{"formula": "aqueous [NiCl4(H2O)2]⁻", "case": "octahedral, doublet", "xc": "B3LYP-D4/C-PCM with 12 explicit outer waters", "mean bond length from Ni to Cl [Å]": 2.284, "mean bond length from Ni to water [Å]": 2.169, "number of hydrogen bonds donated to the outer waters": 3, "number of hydrogen bonds accepted from the outer waters": 5}